HSE gives a (010)-oriented surface of CoRu2Sc3 (Cmmm, no. 65) (13.3 Å thick film) a vacuum work function of 4.08 eV. r²SCAN+D3(BJ)+SOC predicts that ZrTiSe4 (P2/m) has a N(E) within ~0.4 eV of EF of 0.215 states/eV per atom. rev-vdW-DF2 predicts that CdNa2SiSe4 (I-4, no. 82) has a mh* (harmonic average over directions) of 1.058 mₑ. r²SCAN predicts that the (110) surface of SrCoTeO5 (C2/c) (10.4 Å film) has a largest single-site spin moment (m_max) of 2.507 μB. BEEF-vdW gives ordered CaGa0.5Al0.5 (Cmcm, no. 63) a N(E) within ~0.4 eV of EF of 0.625 states/eV per atom. GGA-PBEsol gives neutral V_Al in Al2SrTe4 (Cccm, no. 66) (28-atom supercell, elemental reference states) a ΔEf of 2.79 eV. SevenNet-0 (machine-learned potential) predicts that Co8Ir3Fe3 (Cmmm, no. 65) has an E_form of -0.04 eV per atom. LDA predicts that a (001)-oriented surface of Y2OS2 (P2_1/c, no. 14) (10.1 Å thick film) has a calculated band gap Eg of 2.43 eV. r²SCAN+D3(BJ) gives a two-dimensional crystal of PtSSe (C2/m, no. 12) (4L) a calculated smallest direct gap of 0.876 eV. HSE gives Bi_Sn in SnAl5Ba5 (P-6m2, no. 187) (1 out of 4) a N(E) within ~0.4 eV of EF of 0.268 states/eV per atom. r²SCAN+SOC predicts that neutral Sn_i in cubic inverse perovskite SnBa3N (40-atom simulation cell) has a N(E) within ~0.4 eV of EF of 0.779 states/eV per atom. GAM gives neutral Cu_Sc in Cu4ScP2 (P4_2/mnm, no. 136) (28-atom supercell, elemental reference states) (remark: doubtful: it includes the strain energy of another functional's geometry) a ΔEf of 3.05 eV. PBEsol+DMFT predicts that the (100) surface of Fe3Al (I4/mmm) (6.0 Å film) has a largest lasting magnetic moment of any d shell in the paramagnetic regime of 2.134 μB and a maximum equal-time d-shell moment of 2.518 μB. EAM (force field) gives W5Ta4 (I4/mmm, no. 139) a G_VRH of 108.3 GPa, a Young's modulus (Voigt–Reuss–Hill average) of 284.1 GPa, an elastic constant C11 of 370.8 GPa, an elastic constant C12 of 197.4 GPa, an elastic constant C13 of 189.4 GPa and an elastic constant C33 of 369.1 GPa. BLYP predicts that a (11-20) slab of IrLaAs2 (roughly 10 angstroms thick, using the ordered phase's crystallographic axes) has a vacuum work function of 3.25 eV. optB88-vdW gives InAgMg2Se4 (I-42m, no. 121) an average volume per atom of 27.9 Å³ per atom. GGA-PBEsol gives a (010)-oriented surface of Zn2Mg2Se3Te (Cm, no. 8) (6.3 Å thick film) a valence band maximum below the vacuum level of 5.69 eV. mBEEF predicts that neutral Cu_i in CuNa5O2Te (P4/mmm, no. 123) (36-atom supercell, elemental reference states) (remark: doubtful: it includes the strain energy of another functional's geometry) has a ΔEf of 2.18 eV. GGA-PBEsol gives a (311) slab of Al2Au (~13 Å thick) a length of lattice vector a of 4.245 Å, a lattice constant b of 14.08 Å, an average nearest-neighbor distance ⟨dNN⟩ of 2.567 Å and a z_max − z_min of the atomic positions of 11.54 Å. r²SCAN predicts that Ni_Co (next to 8 Co and 4 Pt) in PdPt2Co5 (I4/mmm, no. 139) (1 out of 20) has a N(E) within ~0.4 eV of EF of 0.868 states/eV per atom, a spin polarization P close to the Fermi level of -69.08 %, a cell spin magnetic moment of 43.22 μB and a largest single-site spin moment (m_max) of 2.124 μB. GGA-PBEsol predicts that PbZnPt3Sb (Amm2, no. 38) has an average volume per atom of 19.4 Å³ per atom. HSE predicts that Sc8C5 (C2/m, no. 12) has a N(E) within ~0.4 eV of EF of 0.324 states/eV per atom. HSE gives Al2CuNi2 (P3m1, no. 156) a N(E) within ~0.2 eV of EF of 0.369 states/eV per atom. LDA gives CaCu2Si (R-3m) an incompressibility of 79 GPa. SOGGA gives Y_La in Bi4La3Ca (Pm-3m, no. 221) (1 out of 12) a N(E) within ~0.4 eV of EF of 0.709 states/eV per atom. LDA gives SnGe5 (Cmc21) a calculated band gap Eg of 0.00 eV. HSE predicts that a (001) film of YScSb2 (about 8 Å thick ({110} on the underlying cubic axes), with As for the outermost Sb) has a calculated band gap Eg of 0.52 eV. HSE gives Y_Mg in Zn2CdMg2O5 (I-4m2, no. 119) (1 out of 10) a calculated widest gap in the density of states around EF of 2.453 eV and a calculated HOMO-LUMO gap of 0.000 eV. MS-PBEl predicts that AlAsSiS (P3m1, no. 156) has a mh* (harmonic average over directions) of 0.611 mₑ. MS-PBEl gives CaGe2As2 (R-3m, no. 166) (remark: doubtful: it includes the strain energy of another functional's geometry) an E_form of -0.41 eV per atom. GGA-PBEsol gives the (11-20) surface of TiZnGa (P-6m2) (12.5 Å film) a surface energy of 1.63 J/m². r²SCAN gives Cl_Se in GaIn2Te2Se (C2, no. 5) (1 out of 5) a ΔE_sub of -0.48 eV.